Calculated properties

B2 rhodium aluminide (space group Pm-3m, cubic)
functional: DFT (LDA)
DOS within ~0.2 eV of E_F: 0.292 states/eV per atom
⟨v_F⟩: 5.457 10⁵ m/s